{"compound": "tetragonal NiCuIn₄", "space_group": "P4/mmm", "system": "at a pressure of 1.5 GPa", "method": "DFT-PBEsol", "electronic density of states near the Fermi level (within about 0.2 eV) [states/eV per atom]": 0.345}